{"compound": "initially bare anatase TiO2(101), after adsorbing 7.8 HBr per nm²", "system": "1.16 nm² cell", "method": "r²SCAN+rVV10", "remark": "a rebuilt layer, which a real surface needn't reach; from a provisional projection", "mean Br-Ti ICOHP for added Br bonded to 1 Ti [eV]": -3.71, "mean bromine–titanium bond order (ICOBI) for added bromine bound to 1 Ti": 0.86}